First-principles data

1. amorphous Ga-Zn oxide (Ga:Zn = 2:1), Ga atom (bonded to 4 O at 1.83 to 1.90 Å), defect-free, quenched sample 4: LAK on r2SCAN geometries (remark: such values missed their lab check; a learned potential made the glass) ⁷¹Ga C_Q 19.2 MHz
2. a-GaZnO (Ga:Zn = 5:1), Ga atom (bonded to 4 O; 3.89 Å from the defect) at an O vacancy (charge +2; the missing O was bonded to 3 Ga; nearest metals Ga at 1.9 Å, Ga at 2.2 Å, Ga at 2.3 Å, Ga at 3.0 Å and Ga at 3.5 Å): r²SCAN (remark: such values missed their lab check; a learned potential made the glass; the sign means little, as η is near 1) ⁷¹Ga C_Q 16.3 MHz, EFG asymmetry parameter η 0.96
3. a-InGaO (In:Ga = 1:1), Ga atom (bonded to 4 O at 1.85 to 1.90 Å) (the higher in coupling of 2 such), quenched structure 7, no defects: r2SCAN with semicore states (remark: such values missed their lab check; a learned potential made the glass) ⁷¹Ga C_Q 16.9 MHz
4. amorphous In-Ga oxide (In:Ga = 1:2), Ga atom (bonded to 4 O; 3.66 Å from the defect) at an O vacancy holding one H (charge -1; as H on metal; the missing O was bonded to 1 In and 2 Ga; nearest metals Ga at 1.7 Å, Ga at 1.9 Å, In at 2.2 Å, In at 3.2 Å and Ga at 3.5 Å): r²SCAN (remark: such values missed their lab check; a learned potential made the glass; the structure isn't a minimum in HSE06; metals trap two of the electrons, and in HSE06 such forms are almost never as stable as charge +1) ⁷¹Ga C_Q -9.8 MHz, EFG asymmetry parameter η 0.63
5. a-InGaO (In:Ga = 1:5), Ga atom (bonded to 5 O at 1.88 to 2.06 Å), quenched structure 5, no defects: r2SCAN with semicore states (remark: such values missed their lab check; a learned potential made the glass) ⁷¹Ga C_Q 19.7 MHz
6. amorphous Ga2O3, Ga atom (bonded to 4 O; 2.84 Å from the defect) at an O vacancy (charge +2; the missing O was bonded to 3 Ga; nearest metals Ga at 2.4 Å, Ga at 2.7 Å, Ga at 2.8 Å, Ga at 3.0 Å and Ga at 3.0 Å): HSE06 on r2SCAN geometries (remark: such values missed their lab check; a learned potential made the glass) ⁷¹Ga C_Q 23.3 MHz
7. amorphous In-Ga-Zn-O (In:Ga:Zn = 2:3:1), Ga atom (bonded to 4 O at 1.81 to 1.87 Å), quenched structure 8, no defects: LAK on r2SCAN geometries (remark: such values missed their lab check; a learned potential made the glass) ⁷¹Ga C_Q -11.1 MHz
8. amorphous In-Ga-Zn oxide (In:Ga:Zn = 1:4:1), Ga atom (bonded to 5 O at 1.89 to 1.97 Å), defect-free, quenched sample 7: r2SCAN with semicore states (remark: such values missed their lab check; a learned potential made the glass) ⁷¹Ga C_Q -22.5 MHz
9. a-InGaO (In:Ga = 2:1), Ga atom (bonded to 4 O; to 5 O without the defect; 2.42 Å from the defect) at an O vacancy (charge +2; the missing O was bonded to 3 In and 1 Ga; nearest metals In at 2.3 Å, Ga at 2.4 Å, In at 2.5 Å, In at 3.2 Å and Ga at 3.5 Å): HSE06 on r2SCAN geometries (remark: such values missed their lab check; a learned potential made the glass) ⁷¹Ga C_Q 20.8 MHz